Computed values

Compound, Case, Theory, Remark, Hirshfeld magnetic moment of Mo [Bohr magnetons], Spin moment of the whole cell (N↑ − N↓) [Bohr magnetons]
"isolated Mo atom on suspended defect-free single-layer 2H-WSe₂, strained 4% biaxially in tension", at its landing site, r2SCAN+rVV10, the spin state depends on the k-mesh, 3.86, 4
Mo adatom on suspended graphene with a V_4 vacancy (a C atom plus its three nearest neighbours), at its landing site, r2SCAN+rVV10, the spin state depends on the k-mesh, 2.25, 2
"one Mo atom on free-standing monolayer 1H-MoS2 with a 21.8° tilt boundary of pentagons and heptagons, with Mo-Mo bonds", at the transition state for passing through, r2SCAN+rVV10, the spin state depends on the k-mesh, 0.01, 2
"Mo single atom on pristine 1H-phase NbS₂ monolayer, free-standing", at its landing site, rev-vdW-DF2, the spin state depends on the k-mesh, 0.10, 0.75